Computed values

elementary step CH3N(C)CH3* → N(CH3)2* + C* on RhAl(110) with mixed Al/Rh termination / rev-vdW-DF2 (remark: this method missed its lab check) / reaction barrier measured from the adsorbed reactant 1.86 eV
amorphous In-Ga-Zn oxide (In:Ga:Zn = 2:1:3), In atom (bonded to 5 O; 2.67 Å from the defect) at interstitial H (charge +1; as a hydroxyl; nearest metals Zn at 2.5 Å, In at 2.7 Å, In at 2.7 Å, In at 2.7 Å and Zn at 2.9 Å) / r2SCAN (remark: not checked against measurements; a learned potential made the glass; includes a lasting rearrangement of the glass; without the cell's charged background, about 0.2 eV higher per unit of positive charge; with the core hole its sign may differ) / In 1s binding energy shift in the initial-state approximation, relative to the In mean in the pristine film 0.19 eV / defect-induced initial-state shift in the In 1s binding energy of the same atom -0.12 eV